Simulation summary

## Sr6CuAg (P-31c, no. 163)
r²SCAN results
calculated energy gap: 0.00 eV

## SrGaSbO5 (P-1, no. 2)
HSE results
calculated energy gap: 4.15 eV

## TiSn2O6 (P42/mnm)
r²SCANh results
calculated energy gap: 3.22 eV

## Ti3Nb2C4 (C2/m)
r²SCAN results
calculated energy gap: 0.00 eV

## chalcopyrite cadmium silicon diarsenide
DD-r²SCANH with spin-orbit coupling results
calculated energy gap: 1.54 eV
experiment: band gap 1.6 eV

## Mg3HgTe4 (R3m)
HSE results
calculated energy gap: 1.49 eV

## La4As3S (Cmmm, no. 65)
LDA results
calculated energy gap: 0.00 eV

## Bi2O2(SO4) (C2/c, no. 15)
HSE results
calculated energy gap: 4.04 eV

## In2SnTe (I-42d, no. 122), start: r²SCAN
GW (G0W0 from r²SCAN) results
calculated energy gap: 0.45 eV

## Ag2HgSiTeS3 (Cm)
G0W0 with spin-orbit coupling results
calculated energy gap: 1.18 eV

## Y2MgCu2 (P4/mbm, no. 127)
r²SCAN results
calculated energy gap: 0.00 eV

## TiS2 (P-3m1)
HSE results
calculated energy gap: 0.71 eV
experiment: band gap 0.3 eV (CdI2 type, single crystal)

## Bi2MgNb2O9 (I4/mmm, no. 139)
HSE results
calculated energy gap: 2.87 eV

## alpha-manganous sulfide
r²SCAN results
calculated energy gap: 1.70 eV

## CaAg2O4 (I41/a, no. 88)
evGW0 results
calculated energy gap: 2.62 eV

## Ca3Ga11 (Immm, no. 71)
r²SCAN+rVV10 results
calculated energy gap: 0.00 eV

## AcN (Fm-3m)
r²SCAN results
calculated energy gap: 0.00 eV

## YInSe3 (R3m, no. 160)
DD-r²SCANH with spin-orbit coupling results
calculated energy gap: 1.67 eV

## cesium scandium double molybdate (CsScMo2O8) (P-3m1, no. 164)
HSE results
calculated energy gap: 5.21 eV

## TiSnTe4 (Cmc21, no. 36)
HSE06+D3 results
calculated energy gap: 0.40 eV

## langasite-type La3Ga5HfO14
HSE results
calculated energy gap: 5.59 eV

## corundum-type Mg4Nb2O9
G0W0 with spin-orbit coupling results
calculated energy gap: 6.07 eV

## double perovskite NaLa2OsO6
HSE results
calculated energy gap: 2.58 eV

## Sr7GeN6 (Pbcn, no. 60)
HSE results
calculated energy gap: 2.15 eV